Simulation summary

Within DFT (r2SCAN), monoclinic Sr-Au-Zn compound SrAu₄Zn in C2/m, no. 12 is found to have an average atomic basin volume of strontium from Bader analysis of 18.9 Å^3, an average atomic basin volume of gold from Bader analysis of 23.5 Å^3 and an average atomic basin volume of zinc from Bader analysis of 13.9 Å^3.